Calculated properties

Sc3SiN2 (No. 194)
functional: r²SCAN
interband ε2 (3 eV): 6.9
interband ε2 (5 eV): 7.1

AgZn2 (Cm)
functional: r²SCAN
interband ε2 (0.5 eV): 77
interband ε2 (0.75 eV): 37
interband ε2 (1 eV): 19
interband ε2 (1.25 eV): 12
interband ε2 (1.5 eV): 9.2
interband ε2 (2 eV): 18

Rh4Mn3Ta (No. 123)
functional: r²SCAN
interband ε2 (0.5 eV): 30
interband ε2 (0.75 eV): 30
interband ε2 (1 eV): 37
interband ε2 (1.25 eV): 42
interband ε2 (1.5 eV): 39
interband ε2 (2 eV): 26

Pt10YLa (No. 47)
functional: r²SCAN
interband ε2 (0.5 eV): 59
interband ε2 (0.75 eV): 41
interband ε2 (1 eV): 52
interband ε2 (1.25 eV): 39
interband ε2 (1.5 eV): 30
interband ε2 (2 eV): 24

Y4AsS3 (Pm-3m)
functional: r²SCAN
interband ε2 (3 eV): 2.3
interband ε2 (5 eV): 4.9

Sc6InAs2Te3 (C2/m)
functional: r²SCAN
interband ε2 (0.5 eV): 25
interband ε2 (0.75 eV): 18
interband ε2 (1 eV): 16
interband ε2 (1.25 eV): 16
interband ε2 (1.5 eV): 13
interband ε2 (2 eV): 9.1

ScPdLaSe3 (No. 11)
functional: r²SCAN
interband ε2 (3 eV): 11
interband ε2 (5 eV): 8.5

dichromium tritelluride (Cr2Te3) (No. 163)
functional: r²SCAN
interband ε2 (0.5 eV): 28
interband ε2 (0.75 eV): 19
interband ε2 (1 eV): 16
interband ε2 (1.25 eV): 13
interband ε2 (1.5 eV): 11
interband ε2 (2 eV): 10

CrTa2B6 (No. 191)
functional: r²SCAN
interband ε2 (3 eV): 12
interband ε2 (5 eV): 8.8

TiNdGe (No. 129)
functional: r²SCAN
interband ε2 (0.5 eV): 11
interband ε2 (0.75 eV): 22
interband ε2 (1 eV): 19
interband ε2 (1.25 eV): 15
interband ε2 (1.5 eV): 14
interband ε2 (2 eV): 17

IrRhCo (No. 156)
functional: r²SCAN
interband ε2 (0.5 eV): 193
interband ε2 (0.75 eV): 121
interband ε2 (1 eV): 81
interband ε2 (1.25 eV): 67
interband ε2 (1.5 eV): 45
interband ε2 (2 eV): 26

V5TiC6 (No. 12)
functional: r²SCAN
interband ε2 (3 eV): 15
interband ε2 (5 eV): 14

Ti4Mo3Rh (Pmmm)
functional: r²SCAN
interband ε2 (3 eV): 19
interband ε2 (5 eV): 12

FeTiSi (No. 38)
functional: r²SCAN
interband ε2 (3 eV): 15
interband ε2 (5 eV): 8.9

SnAgPdRh (No. 216)
functional: r²SCAN
interband ε2 (3 eV): 8.7
interband ε2 (5 eV): 5.8

Zr2ScP3 (No. 62)
functional: r²SCAN
interband ε2 (0.5 eV): 32
interband ε2 (0.75 eV): 12
interband ε2 (1 eV): 8.9
interband ε2 (1.25 eV): 7.1
interband ε2 (1.5 eV): 7.0
interband ε2 (2 eV): 7.4

Pt3Se2 (No. 155)
functional: r²SCAN
interband ε2 (0.5 eV): 19
interband ε2 (0.75 eV): 39
interband ε2 (1 eV): 58
interband ε2 (1.25 eV): 41
interband ε2 (1.5 eV): 35
interband ε2 (2 eV): 20

ZrMg4Sc (No. 47)
functional: r²SCAN
interband ε2 (3 eV): 5.3
interband ε2 (5 eV): 9.3

ZnRh5 (No. 12)
functional: r²SCAN
interband ε2 (0.5 eV): 228
interband ε2 (0.75 eV): 138
interband ε2 (1 eV): 93
interband ε2 (1.25 eV): 60
interband ε2 (1.5 eV): 45
interband ε2 (2 eV): 24

PtNi8 (No. 139)
functional: r²SCAN
interband ε2 (3 eV): 10
interband ε2 (5 eV): 4.8

HfCo6Ge6 (P6/mmm)
functional: r²SCAN
interband ε2 (0.5 eV): 54
interband ε2 (0.75 eV): 31
interband ε2 (1 eV): 28
interband ε2 (1.25 eV): 32
interband ε2 (1.5 eV): 21
interband ε2 (2 eV): 18

AuPt3B (No. 12)
functional: r²SCAN
interband ε2 (3 eV): 11
interband ε2 (5 eV): 7.6

Sn2PdLa8 (No. 12)
functional: r²SCAN
interband ε2 (0.5 eV): 77
interband ε2 (0.75 eV): 55
interband ε2 (1 eV): 42
interband ε2 (1.25 eV): 33
interband ε2 (1.5 eV): 26
interband ε2 (2 eV): 19

ZnPd5Sc2 (No. 55)
functional: r²SCAN
interband ε2 (0.5 eV): 29
interband ε2 (0.75 eV): 22
interband ε2 (1 eV): 29
interband ε2 (1.25 eV): 33
interband ε2 (1.5 eV): 33
interband ε2 (2 eV): 32